Computed values

Compound; Symmetry; System; Functional; Density of states within about 0.2 eV of the Fermi level [states/eV per atom]
Ge3C; P3m1; -1.2% biaxial strain in the (10-10) plane; RPBE; 0.096